Computed values

rSCAN predicts that VCuBr2F (P2/m, No. 10) (remark: doubtful: it includes the strain energy of another functional's geometry) has an E_f of -1.29 eV per atom.
MS2 predicts that Rb2SiF6 (Fm-3m, No. 225) has an E_f of -3.06 eV per atom. Measurements on Rb2SiF6 (Fm-3m) find a formation enthalpy of -2838 kJ/mol (single crystal, 298 K).